Calculated properties

[r2SCAN] NaBiTi2O6 (#12) (remark: doubtful): direction-averaged hole mass m_h (harmonic mean) = 1.745 mₑ